Computed values

[HSE06] HfO2 (Pca21), F on O's site next to Y on Hf's site, charge -1, spin 1/2, on the O site with 3 Hf at a mean 2.10 Å, about C1 symmetry, nucleus: Hf with 6 O at 2.07 to 2.40 Å and 1 F at 2.16 Å, with the most spin (remark: hardly checked against measurements for such a metal; this charge is never the stable one; the electron may be partly the host's own; the orbital term is left out, and may be large; the isotropic part lacks core polarization): ¹⁷⁷Hf Fermi contact hyperfine interaction = -1.46 MHz, ¹⁷⁷Hf dipolar HFC A_dip (A∥ = A_iso + 2A_dip) = 7.08 MHz